DFT results

Task: estimate the r²SCAN result for AlNb14B13 (space group C2).
Answer: unit-cell edge length a 11.87 angstrom, lattice constant b 8.819 angstrom and lattice parameter c 7.390 angstrom

Task: estimate the rMS-RPBEl result for In2Ag3Ca2(100) (space group C2/m) (10.2 Å thick) (remark: doubtful: it includes the strain energy of another functional's geometry).
Answer: surface formation energy 0.62 J/m2